Calculated properties

formula & symmetry & case & method & result \\
\hline
CuSe$_3$Br & Pmna, No. 53 & - & HSE06+D3 & calculated direct gap E$_g$^dir 1.90 eV; calculated density 5.42 g/cm^3; formation energy with respect to competing phases -6 meV per atom \\
PbF2 & Fm-3m & (211) surface & r2SCAN+rVV10 & surface energy 0.5 J m-2 \\